Computed values

WC predicts that TaNi3 (P63/mmc) has a near-Fermi-level density of states (DOS, window half-width ≈ 0.2 eV) of 0.511 states/eV per atom.

r2SCAN gives Y5Ti3N8 (R-3m) (uniaxially strained by +1.6% along [1-100]) a cell volume per atom of 12.6 Å³ per atom.

PBEsol gives AgCu2Al (P4/mmm) a C13 of 133.0 GPa, a C33 of 154.6 GPa, a C44 of 88.16 GPa, a polycrystalline Poisson's ratio ν (Hill average) of 0.361, a longitudinal wave velocity of the polycrystalline aggregate of 4.908 km s⁻¹ and a S-wave velocity of the polycrystalline material of 2.290 km s⁻¹.

DSH gives NaLiTlPO4 (I-4) a calculated direct gap E_g,dir of 6.109 eV.